- stannite CCoTS: LDA largest spin moment on one atom 1.762 μB